{"formula": "FeS", "case": "freestanding sheet, uniaxial strain of +0.75% in the sheet plane, transverse to the shortest primitive vector", "xc": "DFT (LDA)", "work function [eV]": 5.06}
{"formula": "Sn2Se3Te", "case": "freestanding sheet", "xc": "DFT (LDA)", "remark": "doubtful", "work function [eV]": 5.79}